Calculated properties

* RbAlS2 in Ama2, (110) surface plane, thickness t = 13.1 Å: r²SCAN nearest-neighbor distance averaged over all atoms 2.469 Å, film thickness t from the outermost nuclear positions 12.07 Å, minimum atomic pair distance r_min 2.075 Å
* CdHgSSe in Pmn2_1, neutral missing S atom, 32-atom cell, chemical potentials of the pure elements: PBEsol energy of formation 1.74 eV
* BaAs3 in C2/m: revTPSS (remark: doubtful: it includes the strain energy of another functional's geometry) E_form -0.71 eV/atom
* Au3Ag in I4/mmm, (100) surface plane, thickness t = 4.1 Å: HISS computed band gap 0.00 eV
* RuRhCoAl in P3m1, (11-20) surface, 6.8 Å film: r²SCAN E_surf 2.29 J m⁻²
* MgSn4Te5 in R-3m: revTPSS (remark: doubtful: the gap is so narrow that the bands may be crossed or inverted) computed band gap 0.14 eV
* Tm2Pd2In in P4/mbm: mTASK magnetization M 0.61 μB per atom
* Mg4Ag2Cu in R-3m, Mg-site Sn (11-fold site), 1 in every 16 substituted: PBEsol near-Fermi-level density of states (DOS, window half-width ≈ 0.4 eV) 0.328 states/eV per atom
* ZnCrAlS4 in Imma, neutral Al-on-Zn antisite, 28-atom cell, from the pure elements: PET-OMat-S (machine-learned potential) energy of formation -0.35 eV
* NbWSnS6 in Cm, freestanding sheet, layer number N = 1: rVV10 E_form -0.59 eV/atom
* ScPtIn2 in I4/mmm, (100) surface plane, thickness t = 11.2 Å: LDA electron work function 4.00 eV
* La5GeSe4 in I4/m, neutral interstitial Se, 30-atom cell, chemical potentials of the pure elements: LDA (remark: doubtful: it includes the strain energy of another functional's geometry) energy of formation 0.07 eV
* Mg2AgAlS4 in I-42m, (100) surface plane, thickness t = 5.7 Å: r²SCAN computed band gap 2.03 eV
* L12 scandium trialuminide: WC near-Fermi-level density of states (DOS, window half-width ≈ 0.4 eV) 0.328 states/eV per atom
* La8PtAu2, film with its surfaces parallel to the (110) planes, ~10 Å thick, indexed on the ordered crystal's axes, outermost La replaced by Lu: HISS near-Fermi-level density of states (DOS, window half-width ≈ 0.2 eV) 0.905 states/eV per atom
* Fe2CoSn3 in Cmmm, Co-site Pd, 1 in every 6 substituted: r²SCAN near-Fermi-level density of states (DOS, window half-width ≈ 0.4 eV) 0.599 states/eV per atom, degree of spin polarisation around E_F -29.47 %, total magnetic moment per cell 38.7 μB, maximum local spin moment 2.721 μB
* CaZn2GaSi, film with its surfaces parallel to the (100) planes, ~8 Å thick, indexed on the ordered crystal's axes, outermost Ca replaced by La: HSE06 electron work function 3.60 eV
* KTaO3 in Cmmm, neutral O vacancy (site 2 of 3), 40-atom cell: PBEsol (remark: doubtful: the moment doesn't fit the electron count, so bands are partly filled on this k-mesh) total magnetic moment per cell 1.124 μB, maximum local spin moment 0.065 μB
* SrAgSi in I-4m2, neutral Si on the Ag site, supercell size: 30 atoms: HSEsol near-Fermi-level density of states (DOS, window half-width ≈ 0.4 eV) 0.413 states/eV per atom
* Cd3ZnS3Te in P3m1, (11-20) surface plane, thickness t = 8.3 Å: HISS computed band gap 2.72 eV
* OsAl, film with its surfaces parallel to the (110) planes, thickness ≈ 11 Å, Fe substituted for the outermost Os: HSE06 computed band gap 0.00 eV
* Sc3Se2S in Immm, (001) surface plane, thickness t = 22.8 Å: HSE06 computed band gap 0.00 eV
* In5Sn2Bi5 in C2/m, Bi-site Ge (12-fold site), 1 in every 15 substituted: HSE06 near-Fermi-level density of states (DOS, window half-width ≈ 0.4 eV) 0.456 states/eV per atom
* MgCu5 in P6/mmm: r²SCAN a 4.812 Å, unit-cell edge length c 4.059 Å
* kagome-staircase nickel orthovanadate, O-site N (site 2 of 3), 1 in every 16 substituted: r2SCAN+rVV10 substitution energy 4.29 eV
* NaFeGe2O6 in C2/c, neutral Fe vacancy, 40-atom cell: DD-r2SCANH (remark: not the ground state; doubtful) computed max. energy gap near E_F 1.547 eV
* RbAu3Si in R3m: r²SCAN second-order elastic constant C33 69.62 GPa, second-order elastic constant C44 17.93 GPa, VRH Poisson's ratio 0.355, longitudinal sound velocity v_l (polycrystalline) 3.072 km s⁻¹, v_t (polycrystal) 1.457 km s⁻¹, θ_D from elastic constants 170.6 K
* trivanadium tetrasulfide (V3S4) in P6_3/m: r²SCAN near-Fermi-level density of states (DOS, window half-width ≈ 0.4 eV) 0.508 states/eV per atom
* Zr3TaSi2 in Fmm2: r2SCAN+D3(BJ)-ATM near-Fermi-level density of states (DOS, window half-width ≈ 0.4 eV) 0.421 states/eV per atom
* Zr3O2 in R-3c, (10-11) surface plane, thickness t = 9.2 Å: r²SCAN E_surf 1.77 J m⁻²
* CoSn in P6_3/mmc, (10-10) surface plane, thickness t = 10.0 Å: LDA (remark: doubtful: it includes the strain energy of another functional's geometry) E_surf 1.68 J m⁻²
* Y2VO5 in C2/c, vanadium-site Nb, 1 in every 4 substituted: r²SCAN a 15.23 Å, length of lattice vector b 6.762 Å, unit-cell edge length c 10.27 Å, average of the 4 shortest interatomic distances from the doping site 1.879 Å, change in cell volume per atom 0.492 %